DFT results

formula; symmetry; system; functional; wire-grid extinction ratio at 365 nm [dB]; wire-grid transmittance at 365 nm [%]
SnHf3; I4/mmm, #139; -; Meep, on r2SCAN; 29.0; 66
In3Co2Hf3; P-62m, #189; gap: HSE06, wavelength: 365, period: 100, width: 30, height: 150; Meep, on PBEsol; 33.6; 66
CuBiS2; Pnma, #62; gap: own, wavelength: 365, period: 100, width: 30, height: 150; Meep, on r2SCAN; 26.0; 66
Bi2TeS5; Cmcm; gap: own, wavelength: 365, period: 100, width: 30, height: 150; Meep, on r2SCAN+D4; 29.1; 65
Gd2Ru2O7; Fd-3m; gap: own, wavelength: 365, period: 100, width: 30, height: 150; Meep, on r2SCAN with the gap of VASP's r2SCAN; 13.9; 73
Ba3Pt2Zn2As4; P-3m1; -; Meep, on r2SCAN; 21.9; 68
W3Ta4Ti; R3m, #160; -; Meep, on r2SCAN; 36.0; 64
Pt2Si; P-62m; -; Meep, on r2SCAN; 25.8; 65
RuTaSb; F-43m, #216; -; Meep, on r2SCAN with the gap of HSE06; 52.6; 56
Y3RuAl3Si2; P-62m; -; Meep, on r2SCAN; 37.8; 64
Fe4CaB4; P42/n, #86; -; Meep, on r2SCAN; 29.4; 65
CoSc3Ge3; C2/m, #12; -; Meep, on r2SCAN; 28.6; 65
AlY5; C2/m, #12; gap: HSE06, wavelength: 365, period: 100, width: 30, height: 150; Meep, on r2SCAN+rVV10; 23.0; 66
Sc5SbTe4; R-3m; -; Meep, on r2SCAN+rVV10; 19.6; 69
Hf3Sb; I-4, #82; -; Meep, on r2SCAN; 25.8; 65
Ge2Te3; P-1, #2; gap: own, wavelength: 365, period: 100, width: 30, height: 150; Meep, on r2SCAN+rVV10; 25.8; 67